Simulation summary

Crystal, Space group, Method, Result
C10H10Cl2N2, C2/c, r2SCAN+rVV10, chlorine 3p occupation number per atom 5.7; normalized first moment of the occupied Cl 3p projected density of states about the VBM -0.34 eV
CaY2Ag, P4mm, r2SCAN meta-GGA, yttrium 4d occupation number per atom 2.1; mean energy of the filled yttrium 4d states measured from the Fermi level -1.09 eV; silver 4d occupation number per atom 9.8; mean energy of the filled silver 4d states measured from the Fermi level -5.12 eV
NiSiSe3, C2/m, r2SCAN+rVV10, nickel 3d occupation number per atom 8.8; normalized first moment of the occupied Ni 3d projected density of states about the VBM -1.20 eV; silicon 3p occupation number per atom 2.3; selenium 4p occupation number per atom 4.4; normalized first moment of the occupied Se 4p projected density of states about the VBM -3.36 eV
C5H8N4O4, Cc, r2SCAN+rVV10, nitrogen 2p occupation number per atom 4.1; normalized first moment of the occupied N 2p projected density of states about the VBM -5.30 eV
Zn16Al13, I-43m, r2SCAN meta-GGA, zinc 3d occupation number per atom 10; mean energy of the filled zinc 3d states measured from the Fermi level -7.84 eV; aluminum 3p occupation number per atom 2.8; mean energy of the filled aluminum 3p states measured from the Fermi level -4.25 eV
Y8PtAu2, C2/m, r2SCAN meta-GGA, yttrium 4d occupation number per atom 2.1; mean energy of the filled yttrium 4d states measured from the Fermi level -1.53 eV; platinum 5d occupation number per atom 8.9; mean energy of the filled platinum 5d states measured from the Fermi level -3.71 eV; gold 5d occupation number per atom 9.5; mean energy of the filled gold 5d states measured from the Fermi level -5.08 eV
Fe4Co, R-3m, r2SCAN meta-GGA, iron 3d occupation number per atom 6.8; mean energy of the filled iron 3d states measured from the Fermi level -2.49 eV; cobalt 3d occupation number per atom 7.8; mean energy of the filled cobalt 3d states measured from the Fermi level -2.60 eV
Pd3In2As, Cmcm, r2SCAN meta-GGA, arsenic 4s occupation number per atom 1.6; mean energy of the filled arsenic 4s states measured from the Fermi level -11.72 eV; arsenic 4p occupation number per atom 3.5; mean energy of the filled arsenic 4p states measured from the Fermi level -4.12 eV
WGaAl4, P6322, r2SCAN meta-GGA, aluminum 3p occupation number per atom 2.0; mean energy of the filled aluminum 3p states measured from the Fermi level -4.71 eV
YRh2PdB, P4/mmm, r2SCAN meta-GGA, boron 2p occupation number per atom 2.4; mean energy of the filled boron 2p states measured from the Fermi level -4.83 eV
BaCuTiS3, Cmcm, r2SCAN meta-GGA, sulfur 3p occupation number per atom 5.1; normalized first moment of the occupied S 3p projected density of states about the VBM -3.79 eV
CaNiNb2N4, Cmcm, r2SCAN meta-GGA, nickel 3d occupation number per atom 8.5; mean energy of the filled nickel 3d states measured from the Fermi level -2.73 eV; niobium 4d occupation number per atom 3.2; mean energy of the filled niobium 4d states measured from the Fermi level -4.51 eV; nitrogen 2p occupation number per atom 4.2; mean energy of the filled nitrogen 2p states measured from the Fermi level -4.55 eV
Cu3Te2Se, Imm2, r2SCAN meta-GGA, copper 3d occupation number per atom 9.7; mean energy of the filled copper 3d states measured from the Fermi level -2.71 eV; tellurium 5s occupation number per atom 1.8; mean energy of the filled tellurium 5s states measured from the Fermi level -11.35 eV; tellurium 5p occupation number per atom 4.5; mean energy of the filled tellurium 5p states measured from the Fermi level -2.85 eV
SrB2TeO6, R-3, r2SCAN meta-GGA, boron 2p occupation number per atom 1.0; normalized first moment of the occupied B 2p projected density of states about the VBM -5.42 eV; tellurium 5s occupation number per atom 1.8; normalized first moment of the occupied Te 5s projected density of states about the VBM -8.84 eV; tellurium 5p occupation number per atom 1.7; normalized first moment of the occupied Te 5p projected density of states about the VBM -6.42 eV
Na2RhF5, Cmcm, r2SCAN meta-GGA, rhodium 4d occupation number per atom 7.0; normalized first moment of the occupied Rh 4d projected density of states about the VBM -1.91 eV; fluorine 2p occupation number per atom 5.7; normalized first moment of the occupied F 2p projected density of states about the VBM -4.16 eV
ZrNb2Al, Cmcm, r2SCAN meta-GGA, zirconium 4d occupation number per atom 3.0; mean energy of the filled zirconium 4d states measured from the Fermi level -1.37 eV; niobium 4d occupation number per atom 4.3; mean energy of the filled niobium 4d states measured from the Fermi level -1.73 eV; aluminum 3p occupation number per atom 2.3; mean energy of the filled aluminum 3p states measured from the Fermi level -2.04 eV
AgWSbO6, P-31c, r2SCAN meta-GGA, silver 4d occupation number per atom 9.9; normalized first moment of the occupied Ag 4d projected density of states about the VBM -1.19 eV; tungsten 5d occupation number per atom 3.0; normalized first moment of the occupied W 5d projected density of states about the VBM -5.56 eV; antimony 5s occupation number per atom 0.7; normalized first moment of the occupied Sb 5s projected density of states about the VBM -9.09 eV
BiCuPdTe3, P212121, r2SCAN+rVV10, bismuth 6s occupation number per atom 1.9; normalized first moment of the occupied Bi 6s projected density of states about the VBM -10.91 eV; bismuth 6p occupation number per atom 2.7; normalized first moment of the occupied Bi 6p projected density of states about the VBM -3.19 eV; copper 3d occupation number per atom 9.8; normalized first moment of the occupied Cu 3d projected density of states about the VBM -2.45 eV
CrAu14In, Amm2, r2SCAN meta-GGA, chromium 3d occupation number per atom 5.0; mean energy of the filled chromium 3d states measured from the Fermi level -1.72 eV; gold 5d occupation number per atom 9.7; mean energy of the filled gold 5d states measured from the Fermi level -4.42 eV; indium 5s occupation number per atom 1.3; mean energy of the filled indium 5s states measured from the Fermi level -6.33 eV
CeMn(PO4)2, P-3m1, r2SCAN+U, cerium 5d occupation number per atom 1.3; normalized first moment of the occupied Ce 5d projected density of states about the VBM -4.42 eV; cerium 4f occupation number per atom 0.9; normalized first moment of the occupied Ce 4f projected density of states about the VBM -2.22 eV; manganese 3d occupation number per atom 5.1; normalized first moment of the occupied Mn 3d projected density of states about the VBM -1.99 eV
YTeO3(NO3), Cmce, r2SCAN+rVV10, tellurium 5p occupation number per atom 1.9; normalized first moment of the occupied Te 5p projected density of states about the VBM -3.76 eV; oxygen 2p occupation number per atom 4.7; normalized first moment of the occupied O 2p projected density of states about the VBM -2.99 eV
La11Y5O24, C2, r2SCAN meta-GGA, lanthanum 5d occupation number per atom 1.2; normalized first moment of the occupied La 5d projected density of states about the VBM -1.81 eV; lanthanum 4f occupation number per atom 0.2; normalized first moment of the occupied La 4f projected density of states about the VBM -0.97 eV; yttrium 4d occupation number per atom 1.1; normalized first moment of the occupied Y 4d projected density of states about the VBM -1.79 eV
Zn2FeTaO6, P21/m, r2SCAN+U, oxygen 2p occupation number per atom 5.1; normalized first moment of the occupied O 2p projected density of states about the VBM -2.83 eV
C11H16BrClNOPt, P-1, r2SCAN+rVV10, chlorine 3p occupation number per atom 5.6; normalized first moment of the occupied Cl 3p projected density of states about the VBM -1.84 eV